| crystal | space group | system | method | result |
|---|---|---|---|---|
| rosiaite-type calcium metaantimonate | - | (11-22) facet | DFT-r2SCAN | surface energy σ 1.17 J m⁻² |
| Bi2TeS2 | R3m | - | r2SCAN+rVV10 | E_f -0.38 eV per atom |